- (111) Ca2CdZnS4 surface (space group I-42m): r²SCAN surface energy 0.52 J m-2